| Formula | Symmetry | Method | Remark | Enthalpy of mixing ΔH_mix from the Cm end members SnBi4S7 and SnAs4S7 [meV/atom] |
|---|---|---|---|---|
| SnBiAs3S7 | Cm | DFT-r2SCAN | doubtful: it includes the strain energy of another functional's geometry | 14.57 |